Computed values

PBEsol predicts that ScAlO3 in R3c has a heat of formation of -3.3 eV atom⁻¹. rev-vdW-DF2 predicts that KLaTe$_{2}$ in #166 has a heat of formation of -1.5 eV atom⁻¹. PBEsol gives CdZnGe in #63 (remark: doubtful: the cell's symmetry or starting geometry may have kept it from a lower structure) a heat of formation of 0.2 eV atom⁻¹. HSE06 gives L12 NbZn$_{3}$ in #221 a heat of formation of -0.2 eV atom⁻¹. HSE06 predicts that Rh$_{3}$Sn in #221 has a heat of formation of -0.4 eV atom⁻¹. RPA@PBEsol predicts that TiMo$_{2}$CN$_{2}$ in #156 (remark: doubtful: it includes the strain energy of another functional's geometry) has a heat of formation of -0.6 eV atom⁻¹. SevenNet-0 (machine-learned potential) gives Hf$_{2}$PdSi$_{2}$ in #71 a heat of formation of -0.9 eV atom⁻¹. BEEF-vdW gives Ti$_{2}$TaPd$_{3}$Ge$_{3}$ in #38 a heat of formation of -0.5 eV atom⁻¹. r2SCAN+rVV10 gives Hg$_{3}$Zn$_{5}$S$_{5}$Se$_{3}$ in #156 a heat of formation of -0.6 eV atom⁻¹. PET-MAD-S 1.6+D3(BJ) (machine-learned potential) predicts that BeZnTe2 in I-42d has a heat of formation of -0.5 eV atom⁻¹. MACE-MPA-0 (machine-learned potential) gives LiAg$_{2}$In$_{3}$O$_{6}$ in #12 a heat of formation of -1.4 eV atom⁻¹. vdW-DF-cx predicts that Hf$_{2}$VS$_{2}$Se$_{4}$ in #156 (remark: doubtful: it includes the strain energy of another functional's geometry) has a heat of formation of -1.3 eV atom⁻¹. r2SCAN+rVV10 gives LiBa2TiO6 in Fm-3m (remark: doubtful: a missing or small moment may come from starting with too little spin, or none) a heat of formation of -2.5 eV atom⁻¹. r²SCAN predicts that RbCdIrBrCl$_{5}$ in #1 has a heat of formation of -1.3 eV atom⁻¹. r²SCAN predicts that RhPt2Si in C2/m has a heat of formation of -0.6 eV atom⁻¹. optPBE-vdW predicts that PdNiP in #189 has a heat of formation of -0.4 eV atom⁻¹.